First-principles data

adsorbate-free Ru(0001), surface Ru atom (bonded to H and 9 Ru, and to Al of the adsorbate; level with the adsorbate-free surface's top heavy atom; one of 3 alike) beside intact adsorbed AlH3(NMe3), coverage 0.99 per nm²; r2SCAN ΔSCF on r2SCAN+rVV10 geometries (remark: its lab check passed, but had no case like this); core-level Ru 3d5/2 binding energy (from the Fermi level, calibrated to one measured line) 279.75 eV; core-level Ru 3d5/2 binding-energy shift (relative to the substrate's own line) -0.24 eV; initial-state part of the Ru 3d5/2 shift (relative to the substrate's own line) -0.32 eV; final-state (screening) part of the Ru 3d5/2 shift (relative to the substrate's own line) 0.08 eV
bare Cu(111), Ru atom (bonded to 8 C, and to Cu of the surface) of intact adsorbed RuCpEt(CO)2, coverage 1.14 per nm²; r2SCAN ΔSCF on r2SCAN+rVV10 geometries (remark: its lab check passed, but had no case like this; its calibration, in a metal, may not carry over; less sure for a transition metal in a compound); core-level Ru 3d5/2 binding energy (from the Fermi level, calibrated to one measured line) 280.74 eV
adsorbate-free Rh(111), Ru atom (bonded to 6 C, and to 4 Rh of the surface) of intact adsorbed RuCp2, coverage 1.01 per nm²; r2SCAN ΔSCF on r2SCAN+rVV10 geometries (remark: its lab check passed, but had no case like this; partly dissociated, with a bond stretched by over 18%; its calibration, in a metal, may not carry over; at best metastable, as a reacted form is lower; less sure for a transition metal in a compound); core-level Ru 3d5/2 binding energy (from the Fermi level, calibrated to one measured line) 279.76 eV
Pt(111)-(2×2)-O (θ = 1/4, fcc sites), Ru atom (in C9H9O3Ru; bonded to 7 C, and to Pt of the surface) of the adsorbed product of the step Ru(dmbd)(CO)3 → C9H9O3Ru* + H* (Ru(dmbd)(CO)3 dissociates at a C-H bond of one of the diene's methyls; dmbd = 2,3-dimethylbutadiene), coverage 0.94 per nm²; PBEsol ΔSCF on r2SCAN+rVV10 geometries (remark: its lab check passed, but had no case like this; the program warned about the relaxation's electronic state; its calibration, in a metal, may not carry over; the product may have lower forms; less sure for a transition metal in a compound); core-level Ru 3d5/2 binding energy (from the Fermi level, calibrated to one measured line) 280.41 eV
clean RuAl(110) surface, Ru atom (bonded to 7 C, and to 2 Al and Ru of the surface) of intact adsorbed (2,4-dimethylpentadienyl)(ethylcyclopentadienyl)ruthenium, coverage 1.00 per nm²; r2SCAN ΔSCF on r2SCAN+rVV10 geometries (remark: its lab check passed, but had no case like this; partly dissociated, with a bond stretched by over 18%; its calibration, in a metal, may not carry over; less sure for a transition metal in a compound); core-level Ru 3d5/2 binding energy (from the Fermi level, calibrated to one measured line) 279.86 eV